Calculated properties

the reaction SiI2CH2CHCH2* → CH2CHCH2* + SiI2* on Si-terminated IrSi(011) (axes b < a < c)
functional: rev-vdW-DF2
remark: not checked against measurements
ΔE of reaction with adsorbates at infinite separation: -0.38 eV

hydroxylated monoclinic HfO2(-111), with 2.3 terminal OH and 2.3 bridging OH per nm², reaction O-H* + Si(nPr)Cl3 → O-Si(nPr)Cl2* + HCl (first ligand exchange), 1.31 nm² cell
functional: r²SCAN+rVV10
remark: not checked against measurements
overall reaction energy, from separated reactants to separated products: -1.01 eV
E(separated products, best site found) − E(separated reactants): -1.18 eV
ΔE_rxn from the separated reactants to the adsorbed products, prior to desorption: -1.69 eV
desorption energy E_des (gaseous product): 0.68 eV

surface decomposition of SiHBr2* to SiBr2* + H* on the Si termination of tetragonal-phase WSi2(112)
functional: RPBE//rev-vdW-DF2
remark: not checked against measurements
ΔE of reaction with adsorbates at infinite separation: -0.19 eV

cyclo[C(CH2CH3)(SiI)CHCHCHCH]* → cyclo[C(CH2CH3)(Si)CHCHCHCH]* + I* on Ni-terminated δ-Ni2Si(100) (axes b < a < c)
functional: r²SCAN+rVV10//rev-vdW-DF2
remark: not checked against measurements
ΔE of reaction with adsorbates at infinite separation: -1.14 eV

CH2C(CH2)CH2O* dissociation to CH2C(CH2)CHO* + H* at the (0001) surface of ruthenium
functional: r²SCAN+rVV10//rev-vdW-DF2
remark: not checked against measurements
ΔE of reaction with adsorbates at infinite separation: -0.37 eV

unmodified α-MoO3(010) surface, ligand transfer O* + Hhfac → O-H* + hfac*, which hands hfac to a top Mo atom (originally bonded to 6 O), cell area 1.29 nm²
functional: ωB97M-V//r²SCAN+rVV10
remark: not checked against measurements; a surface atom is also pulled from its site; the slab may be too thin
ΔE from the separated reactants to the product: 0.66 eV

clean TiN (100) facet, reaction [CH3S]* + Ru(EtCp)2 → EtCp* + [CH3S]Ru(EtCp) (Ru(EtCp)2 = bis(ethylcyclopentadienyl)ruthenium) at a full inhibitor layer of methanethiol (bound by MeSH → CH3S* + ½ H2; 6.2 per nm²), less one molecule per cell,, supercell area of 1.78 nm²
functional: optB88-vdW//r²SCAN+rVV10
remark: not checked against measurements
energy of the separated products relative to the separated reactants: 3.71 eV

SiHI2(ads) → SiI2(ads) + H(ads) on TiSi(210) (Si termination, b < c < a setting)
functional: rev-vdW-DF2
remark: not checked against measurements; a bond is so stretched that an adsorbate may be little more than its pieces
ΔE of reaction with adsorbates at infinite separation: 0.05 eV

surface-fluorinated β-Ga2O3(010), 11.6 F nm⁻², ligand transfer F* + HI → I* + HF, which hands I to a top Ga atom (originally bonded to 3 F and 2 O), cell area 1.37 nm²
functional: rev-vdW-DF2//r²SCAN+rVV10
remark: not checked against measurements; the ligand ends on another atom; the surface is metastable, as it has a lower form
net reaction energy including product desorption, relative to the separated reactants: -0.58 eV
desorption energy of the product molecule: 0.62 eV

loss of one F atom from adsorbed SiHF2 to the surface, forming SiHF* and F*, on Si-terminated TaSi2(10-12)
functional: rev-vdW-DF2
remark: not checked against measurements; the surface itself rearranges
ΔE of reaction with adsorbates at infinite separation: -0.02 eV

Ni(111): SiHOC(CH3)(CHC(CH3)(O))* -> SiOC(CH3)(CHC(CH3)(O))* + H*
functional: r²SCAN+rVV10//rev-vdW-DF2
remark: not checked against measurements
ΔE of reaction with adsorbates at infinite separation: -0.02 eV

clean Mo(110) surface, reaction MoOF4 → MoF4* + O* at a full inhibitor layer of aniline (bound by aniline → C6H6N* + ½ H2; 2.6 per nm²), supercell area of 1.54 nm²
functional: optB88-vdW//r²SCAN+rVV10
remark: not checked against measurements
reaction energy from the separated reactants to the adsorbed products: -1.17 eV

formation of cyclo[C(CHCH)CHCHCHCH]* and H* from cyclo[C(CHCH2)CHCHCHCH]* on the CoAl(110) facet with Al/Co termination
functional: r²SCAN+rVV10//rev-vdW-DF2
remark: not checked against measurements; the slab's lower magnetic state isn't used
ΔE of reaction with adsorbates at infinite separation: -0.23 eV

reaction Ta(HBr)N* → TaN* + HBr* on N-terminated ε-TaN(10-11)
functional: optB88-vdW//rev-vdW-DF2
remark: this method puts whole depositions too far uphill
ΔE of reaction with adsorbates at infinite separation: -0.23 eV

Cu2O(100) with 5.6 bridging OH/nm² (model of native copper oxide), reaction RuCpEt(CO)2 → Ru(C5H5)Et(CO)* + CO (RuCpEt(CO)2 = dicarbonyl(cyclopentadienyl)(ethyl)ruthenium), supercell area of 1.43 nm²
functional: r²SCAN+rVV10
remark: not checked against measurements
reaction energy from the separated reactants to the adsorbed products: 0.37 eV
energy of the separated products relative to the separated reactants: 0.82 eV
desorption energy E_des of the gas-phase product: 0.45 eV

opening of the adsorbed cyclo[CCCHCHCH] ring into CHCHCHCC* on Al-terminated RuAl(100)
functional: r²SCAN+rVV10//rev-vdW-DF2
remark: not checked against measurements
ΔE of reaction with adsorbates at infinite separation: 1.55 eV